Simulation summary

Within r²SCAN, a Zn atom (with a share of the trapped electrons; neighbours O at 1.95, 2.08 and 2.09 Å; nearest metal Zn at 2.49 Å; 1.3 Å from the defect) at an O vacancy (charge 0; the missing O was bonded to 1 Ga and 3 Zn; nearest metals Zn at 1.3 Å, Zn at 1.6 Å, Zn at 1.8 Å, Ga at 2.3 Å and Zn at 3.3 Å) in Ga-Zn-O in the amorphous phase (Ga:Zn at. ratio 1:5) (remark: not checked against measurements; a learned potential made the glass; with the core hole its sign may differ) is found to have an initial-state contribution to the Zn 1s binding energy shift from the average over Zn atoms in the defect-free film of 0.94 eV and an initial-state Zn 1s core-level shift (CLS) from the same atom's binding energy in the pristine structure of 0.91 eV.
Within HSE06, a F–N defect pair (F_O–N_O) in ordered Hf0.5Zr0.5O2 (Pc) (atomically ordered alloy, global-minimum geometry for each charge state q) (remark: not checked against measurements) is found to have a lowest principal value of the elastic dipole tensor for q = +2, E_F = E_VBM (positive = expansive) of 4.6 eV, an elastic dipole tensor, middle principal component, q = +2, E_F at VBM, positive if the defect expands the lattice of 8.2 eV and a largest elastic dipole eigenvalue at charge +2, Fermi energy at the valence-band maximum (positive if the lattice expands) of 11.4 eV.